crystal & symmetry & functional & result \\
\hline
Ba3Bi2RuO9 & P-1 & r²SCAN & hole mass (at 17° from [101]) 0.39 m_e; hole mass (at 27° from [11−1]) 0.43 m_e; hole mass (at 5° from b) 0.53 m_e \\
LiMgGa$_2$Br$_5$ & Cmc2$_1$ & r²SCAN+rVV10 & hole mass (along a) 0.65 m_e; hole mass (along c) 0.95 m_e; hole mass (along b) 2.1 m_e \\
SrCI & C2/m & r²SCAN+rVV10 & hole mass (at 24° from a) 0.73 m_e; hole mass (along b) 1.8 m_e; hole mass (at 11° from [10−1]) 3.2 m_e \\
Na$_3$LiTe$_2$ & P$\bar{4}$m2 & r²SCAN+rVV10 & hole mass (in the ab plane) 1.5 m_e; hole mass (along c) 1.6 m_e \\
MgNiPt$_2$O$_6$ & Cmmm & r²SCAN+U & hole mass (along c) 0.92 m_e; hole mass (along b) 14 m_e; hole mass (along a) 34 m_e \\
C$_{11}$H$_{10}$Br$_2$N$_4$ & C2/c & r²SCAN+rVV10 & hole mass (along b) 5.6 m_e; hole mass (at 4° from c) 17 m_e \\
MgFeV(P2O7)2 & P1 & r²SCAN+U & hole mass (at 7° from a) 9.2 m_e; hole mass (at 15° from [1−1−1]) 29 m_e \\
Bi$_3$O$_4$F & C2/c & r²SCAN & hole mass (at 2° from c) 1.3 m_e; hole mass (along b) 4.0 m_e; hole mass (at 2° from the normal to the bc plane) 10 m_e \\
Ba4La2RuSbO12 & C2/m & r²SCAN & hole mass (along b) 1.6 m_e \\
SrCaSn & P4/nmm & r²SCAN & hole mass (in the ab plane) 0.67 m_e; hole mass (along c) 6.3 m_e \\
CeNa$_{2}$Rb$_{2}$Se$_{4}$ & C2/m & r²SCAN+rVV10 & hole mass (along b) 1.8 m_e; hole mass (at 5° from a) 3.9 m_e; hole mass (at 5° from the normal to the ab plane) 14 m_e \\
CaPbBr$_4$ & C2/m & r²SCAN+rVV10 & hole mass (at 10° from the normal to the ab plane) 0.61 m_e; hole mass (along b) 1.1 m_e; hole mass (at 10° from a) 1.7 m_e \\
BaCa$_2$SnBr$_8$ & P2/m & r²SCAN+rVV10 & hole mass (at 14° from [10−1]) 0.64 m_e; hole mass (along b) 2.5 m_e; hole mass (at 16° from [101]) 2.5 m_e \\
C5H8LiNO4 & P1, No. 1 & r²SCAN+rVV10 & hole mass (at 9° from [1−10]) 2.2 m_e; hole mass (at 13° from [110]) 7.4 m_e \\
CrSbS4 & C2/m & r²SCAN+rVV10 & hole mass (along a) 0.52 m_e; hole mass (along b) 2.8 m_e; hole mass (normal to the ab plane) 9.4 m_e \\
AgAlTe2 & I-42d & r²SCAN+rVV10 & hole mass (in the ab plane) 0.70 m_e; hole mass (along c) 0.42 m_e \\
(ClF)(Cl$_2$)$_2$ & Cm & r²SCAN+rVV10 & hole mass (along b) 2.0 m_e; hole mass (at 5° from the normal to the ab plane) 5.6 m_e; hole mass (at 5° from a) 9.2 m_e \\
HfZrS4 & C2/m & r²SCAN+rVV10 & hole mass (normal to the bc plane) 0.42 m_e; hole mass (along c) 1.9 m_e; hole mass (along b) 1.9 m_e \\
C$_{10}$H$_{10}$F$_2$S$_2$ & P$\bar{1}$ & r²SCAN+rVV10 & hole mass (along a) 4.0 m_e \\
TlV(SeO4)2 & C2/m & r²SCAN & hole mass (along b) 5.8 m_e \\
TlBCl$_4$ & P$\bar{4}$2$_1$c & r²SCAN+rVV10 & hole mass (in the ab plane) 1.3 m_e; hole mass (along c) 4.3 m_e \\
CsNa$_2$HgF$_6$ & C2/m & r²SCAN & hole mass (at 7° from [101]) 3.4 m_e; hole mass (at 13° from [10−1]) 46 m_e \\
HgAsP & R3m & r²SCAN+rVV10 & hole mass (in the ab plane) 4.1 m_e; hole mass (along c) 0.11 m_e \\
Ca2CuO2Br2 & I4/mmm & r²SCAN+rVV10 & hole mass (in the ab plane) 0.39 m_e \\